Computed values

HSE06 predicts that KRbTiBrCl5 (Imm2, orthorhombic) (remark: doubtful: the cell and its end members may not have kept one structure) has an energy of mixing from Rb2TiBrCl5 and K2TiBrCl5 in the I4mm structure of 0.857 meV/atom.